CsCl-type europium telluride / r2SCAN+rVV10 / occupied Te 5p band center relative to the Fermi level -2.99 eV
Ba2BiZnS5 (Cmc21) / r2SCAN+rVV10 / occupied Zn 3d band center relative to the Fermi level -5.93 eV / number of 3p electrons per sulfur atom in filled states 5.1 / occupied S 3p band center relative to the Fermi level -1.63 eV
Ag7SbSe6 (R3, #146) / r2SCAN / occupied Se 4p band center relative to the Fermi level -2.69 eV
Ag2SnAsS4 (P1) / r2SCAN / occupied As 4s band center relative to the Fermi level -10.74 eV / number of 4p electrons per arsenic atom in filled states 2.7 / number of 3p electrons per sulfur atom in filled states 4.6 / occupied S 3p band center relative to the Fermi level -3.42 eV
KCuUSe4 (P21/m, #11) / r2SCAN+rVV10 / occupied U 5f band center relative to the Fermi level -0.83 eV / number of 4p electrons per selenium atom in filled states 4.5 / occupied Se 4p band center relative to the Fermi level -2.65 eV
Sc3HfSb4 (Cmmm) / r2SCAN+rVV10 / occupied Sb 5p band center relative to the Fermi level -3.13 eV
Y5GaSe4 (I4/m, #87) / r2SCAN / occupied Se 4p band center relative to the Fermi level -4.95 eV
K2AgEuCl6 (R-3m, #166) / r2SCAN+rVV10 / occupied Eu 4f band center relative to the Fermi level -0.98 eV / number of 3p electrons per chlorine atom in filled states 5.5 / occupied Cl 3p band center relative to the Fermi level -2.50 eV